compound & symmetry & case & functional & result \\
\hline
trigonal FeCo$_{3}$ & P-3m1 & P-3m1 chemical order, 25% hetero-pairs & DFT-PBE & V/N 11 Å³/atom \\
SnWO5 & Pmn21 & at 6 GPa & DFT-r2SCAN & longest Sn bond length in the first coordination shell 2.043 Å; relative volume change -3.090 % \\
CaSrSn2O6 & P4/mmm & at 12 GPa & DFT (LDA) & lattice constant a 3.924 Å; density ρ 6.337 g/cm³; average nearest-neighbor distance ⟨d$_{NN}$⟩ 2.120 Å; ⟨d$_{NN}$⟩ (Sn site, 6-fold coordination) 1.962 Å \\
cubic vanadium disulfide & Pa-3 & - & DFT (LDA) & maximum local spin moment 2.271 Bohr magnetons \\